Simulation summary

According to MACE-MPA-0 (machine-learned potential), Sr2LaNbO6 in Pmm2 has a formation energy of -3.0 eV/atom.
At the PBEsol+SOC level, WSiC2 in P3m1 shows a density of states at the Fermi level of 0.240 states/eV per atom and a mean Fermi velocity of 4.822 10⁵ m/s.
According to MACE-MPA-0 (machine-learned potential), ZnCdMg2O4 in P3m1 (P3m1-ordered, unlike-pair fraction 10%) has an energy relative to the P3m1 order with 40% unlike pairs of 6.721 meV/atom.
According to PET-OMat-S (machine-learned potential), Ta3Mn3Al2 in R3m has a lowest optical phonon at the zone centre (negative if imaginary) of 86.24 cm⁻¹.